Computed values

Sr₂HfPbO₆ (space group Amm2, No. 38) was studied in DFT (r2SCAN), where its m_e* equals 0.25 mₑ. Within revPBE, Au₄NBr (space group P-43m, No. 215) is found to have a calculated E_g (direct) of 0.700 eV. Within optB88-vdW, BaSr2Sn3O9 (space group P4/mmm) is found to have a mean atomic volume of 14.3 A^3/atom. KLiSnN₂ (space group P-4m2, No. 115) (under biaxial strain of -0.5% in the (100) plane) was studied in PET-OMat-S (machine-learned potential) (remark: without LO-TO splitting), where its ω_max(Γ) equals 529 cm⁻¹.